r2SCAN+rVV10//rev-vdW-DF2 run on SiFI2* dissociation to SiFI* + I* on the Ti5Si3(0001) surface exposing both Si and Ti (remark: not checked against measurements; run without spin, with rev-vdW-DF2's change with spin added; the program warned about an electronic state) finished: ΔE of reaction with adsorbates at infinite separation = -1.46 eV
r2SCAN+rVV10 run on a-SiO2 surface at a coverage of 4.1 OH/nm², band of the wag of CH2 bonded to C and Si (mixed with the rock of CH3 bonded to C; one mode per cell) at the reacting site before the step O-H* + O-Si(nPr)Cl2* → (O)2Si(nPr)Cl* + HCl (earlier: Si(nPr)Cl3 binds at O-H and loses Cl as HCl), A_cell = 1.5 nm² (remark: not checked against measurements; one small patch, and a learned potential made the glass) finished: IR intensity per cell from the dynamic dipole normal to the surface = 1.0 km/mol
rev-vdW-DF2 run on adsorbate-free Nb(110) surface, ordered monolayer of the carboxylic acid C13H26O2 (R-COOH → RCOO* + ½ H2, R = dodecyl), coverage 5.21 molecules nm⁻², 2 per surface cell (remark: this kind of calculation missed its lab check; a carboxylate has bent over, and binds through its carbon too) finished: film thickness from the topmost atom of the uncoated substrate to the topmost atom of the monolayer, ignoring hydrogen = 15.5 Å
PBEsol ΔSCF on HSE06 geometries run on HfO2/SiO2 bilayer on (110) silicon, O atom (bonded to 3 Hf at 2.01 to 2.15 Å; 1.7 Å from the defect's centre; 0.8 Å into the amorphous HfO2 from the SiO2/HfO2 interface nearest the channel's upper face) at an O vacancy (charge +2; 0.6 Å into the amorphous SiO2 from the SiO2/HfO2 interface nearest the channel's upper face) in a stack (remark: atoms' shifts narrowly missed their lab check; one small model of the interface; includes a wider rearrangement of the stack; a final state kept from drawing electrons into an empty level) finished: ΔBE (O 1s, same atom, with defect minus without) = 0.90 eV, initial-state term of ΔEB(O 1s) relative to the same atom in the defect-free model = 0.92 eV, final-state (screening) contribution to the O 1s binding energy shift relative to the same atom in the defect-free structure = -0.02 eV